compound; case; functional; remark; result
PF2(ads) → PF(ads) + F(ads) on RhAl(110) with mixed Al/Rh termination; -; RPBE//rev-vdW-DF2; not checked against measurements; reaction energy with each species adsorbed separately 0.16 eV
reaction cyclo[C(CH2CH3)(SiCl3)CHCHCHCH]* → (EtCp)* + SiCl3* on Ni/Si-terminated NiSi(010) (axes b < a < c); -; r2SCAN+rVV10//rev-vdW-DF2; not checked against measurements; reaction energy with each species adsorbed separately -0.96 eV
amorphous SiO2 with 4.1 OH/nm²; "reaction [C2HN3]H* + RuO4 → [C2HN3]ORuO2(OH)* at a full inhibitor layer of 1,2,4-triazole (bound by triazole + OH* → C2H2N3* + H2O; 3.4 per nm²), less one molecule per cell,, 1.45 nm² cell"; r2SCAN+rVV10; "not checked against measurements; one patch of a glass that a learned potential made; the slab has a lower form"; ΔE_r for forming the adsorbed products from the non-interacting reactants -1.83 eV
bare Ru(0001); "reaction Ru(tmm)(CO)3 → C7H5O3Ru* + H* (by C-H scission; Ru(tmm)(CO)3 = tricarbonyl(trimethylenemethane)ruthenium), 1.01 nm² cell"; r2SCAN+rVV10; not checked against measurements; ΔE_r for forming the adsorbed products from the non-interacting reactants -4.23 eV
otherwise clean silicon (001)-(2×1) surface; "reaction Si2H5* → SiH2* + SiH3* (decomposition of an adsorbed fragment; the group's SiH3 moves to a surface Si atom that is three or more bonds from its site, and its Si atom bonds to a surface Si atom that is two bonds from its site) at the two atoms of one dimer (Si-Si2H5 and Si-H), 2.36 nm² cell"; HSE06-D3(BJ)//r2SCAN+rVV10; "not checked against measurements; a state with two lone dangling bonds may have a lower, spin-polarized form; other bonds change too"; energy of the products relative to the reactants -0.63 eV
dissociation of adsorbed SiHF into SiH* and F* on Si-terminated NiSi2(111); -; r2SCAN+rVV10//rev-vdW-DF2; not checked against measurements; reaction energy with each species adsorbed separately -0.34 eV
the reaction TiNF3* → TiNF2* + F* on N/Ti-terminated TiN(100); -; r2SCAN+rVV10//rev-vdW-DF2; this method puts whole depositions too far uphill; reaction energy with each species adsorbed separately 0.73 eV
NH2/OH/NH-terminated amorphous Si2N2O (1.7, 3.4 and 3.4 groups/nm², respectively); "reaction O-[C3H9Si]* + MoO2Cl2 → O-MoOCl2(O[C3H9Si])* at a full inhibitor layer of (dimethylamino)trimethylsilane (bound by SiMe3(NMe2) + H* → SiC3H9* + C2H7N; 2.5 per nm²), less one molecule per cell,, 1.18 nm² cell"; HSE06-D3(BJ)//r2SCAN+rVV10; "not checked against measurements; its edge-sharing tetrahedra may be unusually reactive; one patch of a glass that a learned potential made; the slab has a lower form"; ΔE_r for forming the adsorbed products from the non-interacting reactants -0.43 eV
Si40O40N18C10H14 model of amorphous SiOCN with 11 at.% hydrogen; reaction Si-C + NH3 → Si-NH2 + H-C of one molecule with one Si-C bond, at one 1.84 Å bond picked as typical, with the attacked Si bonded to 1 O and 3 C, and the leaving C to 2 H and 2 Si at angles of 105°, 109° and 114° to the bond; PBE0-D3(BJ) on r2SCAN+rVV10 geometries; "the same calculation in r2SCAN+rVV10 missed its lab check on reaction energies; the glass is a bond-switching model"; net reaction energy E_rxn (reference: molecule in vacuum and empty glass matrix, negative values favorable) 0.51 eV
the reaction Si3H8* → SiH3SiHSiH3* + H* on Si-terminated C54-TiSi2(111); -; optB88-vdW//rev-vdW-DF2; not checked against measurements; reaction energy with each species adsorbed separately -0.44 eV
dissociation of adsorbed AlHBr2 into AlBr2* and H* on Al-terminated Al3Ti(110); -; rev-vdW-DF2; this method puts whole depositions too far uphill; reaction energy with each species adsorbed separately 0.01 eV
pristine Mo(110); "reaction MoCp2H2 → C10H11Mo* + H* (by C-H scission; MoCp2H2 = bis(cyclopentadienyl)dihydridomolybdenum) at a full inhibitor layer of (dimethylamino)trimethylsilane (bound by SiMe3(NMe2) → SiC5H14N* + ½ H2; 2.0 per nm²), 1.54 nm² cell"; rev-vdW-DF2//r2SCAN+rVV10; "not checked against measurements; the inhibitors move aside, over an unknown barrier"; ΔE_r for forming the adsorbed products from the non-interacting reactants -1.85 eV
surface reaction hfac(ads) + CH3OH(ads) → Hhfac(ads) + CH3O(ads) on Ir(111); Hhfac: hexafluoroacetylacetone (enol), hfac: hexafluoroacetylacetonate; rev-vdW-DF2; not checked against measurements; reaction energy with each species adsorbed separately 0.13 eV
*WO2Cl2 → *WOCl2 + *O over W(110); -; optB88-vdW//rev-vdW-DF2; "this method puts whole depositions too far uphill; a pose with a barely broken bond is lower"; reaction energy with each species adsorbed separately -0.61 eV
RhH(PF3)2(ads) → RhH(PF3)(ads) + PF3(ads) on Rh(111); -; r2SCAN+rVV10//rev-vdW-DF2; "this method puts whole depositions too far uphill; a bond is so stretched that an adsorbate may be little more than its pieces; a ligand is bound by another atom than usual; the slab's lower magnetic state isn't used"; reaction energy with each species adsorbed separately -0.29 eV
amorphous Si3N4 with surface densities of 4.3 NH2 and 4.3 NH per nm²; "reaction [C2F3O2]* + HfCp(NMe2)3 → NMe2* + [C2F3O2]Hf(C5H5)(NMe2)2 (HfCp(NMe2)3 = (cyclopentadienyl)tris(dimethylamido)hafnium) at a full inhibitor layer of CF3COOH (bound by CF3COOH + NH2* → C2O2F3* + NH3; 3.4 per nm²), less one molecule per cell,, 1.16 nm² cell"; ωB97M-V//r2SCAN+rVV10; "not checked against measurements; its edge-sharing tetrahedra may be unusually reactive; one patch of a glass that a learned potential made; the slab has a lower form"; "ΔE_r for forming the adsorbed products from the non-interacting reactants -1.57 eV; reaction energy to the fully separated products, referenced to the separated reactants -0.69 eV"
Al(C2H5)I(ads) → Al(C2H5)(ads) + I(ads) on Al-terminated θ-phase CuAl2(001); -; rev-vdW-DF2; this method puts whole depositions too far uphill; reaction energy with each species adsorbed separately 0.16 eV
Si(110) surface with its remaining dangling bonds terminated by H; "reaction SiH3* → SiH* + H2(g) (elimination from an adsorbed fragment; the group's H leaves with one of its own H atoms) at two bonded surface atoms (Ge-SiH3 and Ge-H), 1.25 nm² cell"; ωB97M-V//r2SCAN+rVV10; not checked against measurements; "reaction energy to the separated products 2.17 eV; ΔE(ads. products), pre-desorption reaction energy 2.05 eV; ΔE_des of the gaseous product 0.12 eV"
dissociation of adsorbed C2H5 into adsorbed C2H4 and an adsorbed H atom on Ni-terminated δ-Ni2Si(100) (axes b < a < c); -; RPBE//rev-vdW-DF2; not checked against measurements; reaction energy with each species adsorbed separately -0.19 eV
amorphous InGaZnO4; reaction In-O + H2O → In-OH + H-O of one molecule with one In-O bond, mean over 3 typical bonds; r2SCAN+rVV10; "this method missed its lab check on reaction energies; a learned potential made the glass; the search is unsure in glasses with a metal; at some sites the attacked bond doesn't fully break; at some sites the search may have missed a lower form"; net reaction energy E_rxn (reference: molecule in vacuum and empty glass matrix, negative values favorable) 0.70 eV
Al(CH3)2Cl2(ads) → Al(CH3)Cl2(ads) + CH3(ads) on mixed-terminated (Al/Co) CoAl(110); -; optB88-vdW//rev-vdW-DF2; "this method puts whole depositions too far uphill; a bond is so stretched that an adsorbate may be little more than its pieces; a pose with a barely broken bond is lower"; reaction energy with each species adsorbed separately -0.07 eV
OCCHCO(ads) → CHCO(ads) + CO(ads) on Co(0001); -; r2SCAN+rVV10//rev-vdW-DF2; not checked against measurements; reaction energy with each species adsorbed separately -0.72 eV
*CH3N(CH)CH2CN(CH3)CH3 → *CH3N(C)CH2CN(CH3)CH3 + *H over Ni(111); -; rev-vdW-DF2; not checked against measurements; reaction energy with each species adsorbed separately -0.50 eV
reaction AlCpCl2* → AlCpCl* + Cl* on Al-terminated γ-TiAl(110); -; optB88-vdW//rev-vdW-DF2; this method puts whole depositions too far uphill; reaction energy with each species adsorbed separately 0.17 eV
the reaction SiCl3OC(CH3)(CHC(CH3)(O))* → acac* + SiCl3* on Si-terminated MnP-type RhSi(011) (axes b < a < c); acac: acetylacetonate; r2SCAN+rVV10//rev-vdW-DF2; "not checked against measurements; a lower, chelated state may have been missed"; reaction energy with each species adsorbed separately -0.30 eV
dissociation of adsorbed CHNH2 into adsorbed NH2 and CH on the Si-terminated CoSi2(111) surface; -; optB88-vdW//rev-vdW-DF2; not checked against measurements; reaction energy with each species adsorbed separately -0.15 eV
the reaction AlHI2* → AlI2* + H* on Al/Sc-terminated Al3Sc(111); -; r2SCAN+rVV10//rev-vdW-DF2; this method puts whole depositions too far uphill; reaction energy with each species adsorbed separately -0.22 eV
B/P co-doped amorphous silica (3 B and 2 P per 14 Si, Si28B6P4O75 supercell); reaction Si-O + H2O → Si-OH + H-O of one molecule with one Si-O bond, lowest found in a search over such bonds; rev-vdW-DF2 on r2SCAN+rVV10 geometries; "the same calculation in r2SCAN+rVV10 missed its lab check on reaction energies; the glass is a bond-switching model"; net reaction energy E_rxn (reference: molecule in vacuum and empty glass matrix, negative values favorable) -0.47 eV
amorphous TiO2 with 4.1 OH/nm²; reaction OH* + Hacac → acac* + H2O (Hacac = acetylacetone (enol)), 1.46 nm² cell; HSE06-D3(BJ)//r2SCAN+rVV10; "not checked against measurements; one patch of a glass that a learned potential made"; "ΔE_r for forming the adsorbed products from the non-interacting reactants -1.27 eV; reaction energy to the fully separated products, referenced to the separated reactants -0.06 eV; energy of the separated products relative to the separated reactants, with surface annealing -0.49 eV; gaseous product desorption energy 1.22 eV"
amorphous HfO2 with 6.7 OH/nm²; "reaction O-[C3H7Cl2Si]* + Hf(NMe2)4 → O-Hf(NMe2)3* + [C3H7Cl2Si]NMe2* (Hf(NMe2)4 = tetrakis(dimethylamido)hafnium) at a full inhibitor layer of trichloro(propyl)silane (bound by Si(nPr)Cl3 + H* → SiC3H7Cl2* + HCl; 2.5 per nm²), 1.19 nm² cell"; optB88-vdW//r2SCAN+rVV10; "not checked against measurements; one patch of a glass that a learned potential made; other bonds change too"; ΔE_r for forming the adsorbed products from the non-interacting reactants -0.41 eV